With r2SCAN on r2SCAN+rVV10 geometries, we obtain for a surface Ir atom (bonded to 9 Ir, and to Ga of the adsorbate; level with the adsorbate-free surface's top heavy atom; one of 3 alike) beside reacted GaEt3 (split into C2H5Ga (on Ir) and 2 × C2H5 (on Ir)) on uncovered (111) face of iridium (at a coverage of 0.98/nm²) (remark: other products may be lower) an Ir Bader charge (ground state) of -0.21 e and a Bader atomic charge q(Ir) in the core-hole final state, hole charge counted of -0.35 e. With DFT (r2SCAN), we obtain for amorphous TiO2 with one added Ir atom (+1 charge state, average over supercells) (remark: a learned potential made the glass) a Bader charge on the iridium (Ir) atom at the migration transition state of 0.72 e, a saddle-point net spin moment for migration of 0.0 Bohr magnetons, a shortest interatomic distance to Ir at the migration transition state of 1.98 angstrom and a host strain energy at the saddle point of the hop of 2.55 eV.